First-principles data

Ba2OTe (P4/nmm) by DFT-HSE06 => calculated energy band gap 2.61 eV; vs observed: optical gap = 3.0 eV (approximate value)
Na2TlAgF6 (R3) by DD-r2SCANH with spin-orbit coupling => Eg^dir − Eg (DD-r2SCANH) 0.07 eV
LiBH4 (Ama2) by DFT-r2SCAN => mean atomic volume 8.3 Å³/atom
KTlC₄ (Immm) by r2SCAN+rVV10, for the best-conducting or the mean polarisation => lowest plasmon energy for the most conductive or the average polarisation 3.20 eV
InTaO₃ (Fd3̄m) by DFT-r2SCAN => crystallographic density Dx 7.71 g/cc, cohesive energy Ec 6.21 eV atom⁻¹, DOS at EF 0.054 per eV per atom
CsAl(CO3)2 (R-3m) by DFT-HSE06 => net magnetic moment μ 0.00 μB/atom
SiCl₂ (Pnma) by r2SCAN+rVV10 => E_form -1.17 eV atom⁻¹
LiHfRh₂ (Fm3̄m) by DFT-PBEsol => crystallographic density Dx 11.14 g/cc, DOS at EF 0.44 per eV per atom
Na3MgPd2Hg4 (P4/mbm) by DFT-PBEsol => E_form -0.29 eV atom⁻¹
Ti₃Mo₂Zn (P3̄m1) by DFT-r2SCAN => crystallographic density Dx 7.16 g/cc, energy relative to competing phases 47 meV/atom, cohesive energy Ec 4.60 eV atom⁻¹, DOS at EF 0.84 per eV per atom
LaCd2I7 (C2/m) by DFT-r2SCAN => me* 1.11 m0
K₂AgSb (R3m) by r2SCAN with spin-orbit coupling => signed inversion gap at the r2SCAN level (positive if normal, negative if inverted) 0.22 eV